First-principles data

DFT-r2SCAN gives an In atom (bonded to 4 O; to 5 O without the defect; 3.42 Å from the defect) at an O vacancy (charge 0; the missing O was bonded to 3 In; nearest metals In at 1.5 Å, In at 2.0 Å, In at 2.3 Å, In at 3.4 Å and In at 3.6 Å) in amorphous-phase In2O3 (remark: such values missed their lab check, which had only other elements; a learned potential made the glass; it may ionize in a larger cell) a ¹¹⁵In quadrupolar coupling constant C_Q of 265 MHz and an asymmetry parameter η of the electric field gradient tensor of 0.23.
rev-vdW-DF2 predicts that MoCp adsorbed on Mo(111) has a minimum Mo-Mo bond length between adsorbate and surface of 2.57 angstrom, a longest Mo-C bond length in the adsorbate of 2.37 angstrom and an adsorbate C–C bond length of 1.43 angstrom.
HSE06//r2SCAN+rVV10 predicts that the removal of one surface atom as ZnF2(g) on rearranged, fluorinated (10-10) surface of wurtzite ZnO with fluorine on it, after exchange of 0.7 oxygen atoms per square nanometer for 2 F each (1.34 nm² supercell) (remark: not checked against measurements; a rebuilt layer, which a real surface needn't reach; an upper bound) has a lowest removal energy found among the sites, with any ligands supplied by the surface of 2.68 eV.
ωB97M-V//r2SCAN+rVV10 gives the reaction SiH4(g) + Cl* → H* + SiH3Cl(g) (exchange with a surface group; the two bonds swap partners) at a surface Si atom on Si(001)-(2×1):Cl at an in-plane strain of +1.5% (2.44 nm² supercell) (remark: not checked against measurements) an activation energy with respect to the adsorbed reactant of 1.59 eV, an ETS relative to separated reactants of 1.44 eV, an activation energy of the reverse reaction starting from the adsorbed products of 1.61 eV and an overall barrier height, largest energy difference between any state and a later, higher one, counting desorption of 1.59 eV.